compound	case	theory	result
B31 MnP(0 0 1) surface	8.8 Å slab	PBE	net magnetization 0.90 μ_B/atom
Mo2S3Se	two-dimensional (2D) nanosheet	r2SCAN	VBM depth below vacuum 5.95 eV